DFT results

formula, case, method, enthalpy of mixing from the two-dimensional end members Ga3Se2S and Al3Se2S of the same structure type [meV per atom]
Al5GaSe4S2, 2D sheet, PBE, 1.693